First-principles data

Formula & Case & Functional & Remark & Segregation energy from a substitutional site in bulk W (negative if bound) [eV] \\
\hline
Ta impurity at the Sigma 3 (111) symmetric tilt boundary about [1$\bar{1}$0] in bcc W & solute swapped for a W atom 2.9 Å from the plane of the boundary, one per 0.70 nm² of boundary area & DFT (r2SCAN) & this method missed its lab check & 0.07 \\